Simulation summary

r²SCAN+rVV10 predicts that a surface Hf atom (bonded to 4 O and 4 F; 2.4 Å below the adsorbate-free surface's top heavy atom) beside reacted AlHMe2 (split into CH3Al (on F) and CH4 (with no bond to the surface)) on HfO2(-111) (monoclinic, fluorinated, F coverage 18.3 nm⁻²) (coverage = 0.76/nm2) (remark: the surface is metastable, as it has a lower form; other products may be lower) has a shortest Hf–O bond length of 2.08 Å, a maximum bond distance r_max(Hf–O) of 2.21 Å, a shortest Hf–F bond length of 2.17 Å and a maximum bond distance r_max(Hf–F) of 2.36 Å.